{"formula": "interface between Gd5Si3 and Si(001), with segregated Te", "xc": "r2SCAN meta-GGA", "areal energy density of the interface [J m⁻²]": -0.18}